Pb₂MgSnTe₄ (R3m, no. 160), +2% (11-20) biaxial strain, out-of-plane dimension fixed / DFT (LDA) / strain energy: 7.978 meV/atom / mean in-plane stress (negative in compression): 1.863 GPa
SnPb4SeTe4 (C2/m), +1% uniaxial strain along [001] / DFT (r2SCAN) / strain energy: 0.434 meV/atom / uniaxial stress σ (positive in tension): 0.427 GPa
Cs2Bi2O5 (P1), -0.75% uniaxial strain along [100] / DFT (r2SCAN) / strain energy: 0.311 meV/atom / uniaxial stress σ (positive in tension): -0.579 GPa
InGa₂BSb₄ (Pm, no. 6), +3% (001) biaxial strain, out-of-plane dimension fixed / DFT (r2SCAN) / strain energy: 19.06 meV/atom / mean in-plane stress (negative in compression): 3.451 GPa